Calculated properties

formula; space group; case; method; ¹⁷O isotropic hyperfine coupling constant [MHz]; ¹⁷O dipolar hyperfine coupling T (A∥ = a_iso + 2T) [MHz]; site spin magnetisation (Voronoi-cell integration) [electrons]
monoclinic HfO2; P21/c; In on Hf's site next to interstitial Li, charge +1, spin 1/2, about C1 symmetry, nucleus: O with 2 Hf at 2.06 to 2.13 Å, 1 Li at 2.13 Å and 1 In at 2.15 Å, 4.95 Å from the atom with the most spin; DD-PBE0 on HSE06 geometries; -4.33; -4.30; 0.024